germanium (Ge), boron-sulfur pair (BGe–SGe), at the measured lattice, charge 0, spin 1/2, about Cs symmetry, nucleus: Ge with 4 Ge at 2.42 to 2.44 Å, 2.42 Å from the atom with the most spin / r2SCAN on HSE06 geometries (remark: rough, as it's sensitive to the k-mesh; the isotropic part lacks core polarization) / a$_{iso}$(⁷³Ge) -5.68 MHz / ⁷³Ge axial hyperfine parameter b (defined by A∥ = a + 2b) -1.85 MHz